Calculated properties

formula	symmetry	case	method	result
silicon(IV) oxide (SiO2)	Ima2	under biaxial strain of +1.6% in the (001) plane, other dimensions fixed	PET-MAD-S 1.6 (machine-learned potential)	energy relative to the unstrained cell 3.941 meV/atom; mean in-plane stress, positive in tension 2.141 GPa
Cu2InAlSe4	P-3m1	+1.5% axial strain in the [11-20] direction	PET-MAD-S 1.6 (machine-learned potential)	energy relative to the unstrained cell 0.967 meV/atom; uniaxial stress, positive in tension 0.847 GPa